We ran r²SCAN+rVV10//rev-vdW-DF2 on SiH2I coadsorbed with a pre-existing C6H6 adlayer (1.7 per nm²) on Si-terminated C54-TiSi2(111) (slab cell with a surface area of 1.82 nm²) (remark: the same calculation in rev-vdW-DF2 missed its lab check on clean surfaces) and found that its formation energy (against SiH4(g), HI(g) and H2(g)) is -1.59 eV.